## TlNp₂Br₈ (P1̄, No. 2)
r2SCAN+rVV10 results
volume: 29.9 Å³/atom

## PbCu(CO₃)₂ (P1̄, No. 2)
r2SCAN results
volume: 11.9 Å³/atom

## Sr₂Pt (P6̄2m, No. 189)
r2SCAN results
volume: 30.9 Å³/atom

## Sr₃UPu₂P₆ (C2/m, No. 12)
r2SCAN+rVV10 results
volume: 25.8 Å³/atom